Computed values

formula  space group  theory  result
Eu1 Ge2 Ir1  R-3m  r2SCAN  density of states N(E) averaged over approximately E<sub>F</sub> ± 0.2 eV 0.873 states/eV per atom; ⟨v<sub>F</sub>⟩ 2.780 10⁵ m/s; near-E<sub>F</sub> spin polarization 50.96 %; maximum spin magnetic moment on a single atom 6.405 μ_B
Al1 O6 Sr2 V1  Fm-3m  r2SCAN  calculated band-gap energy 1.51 eV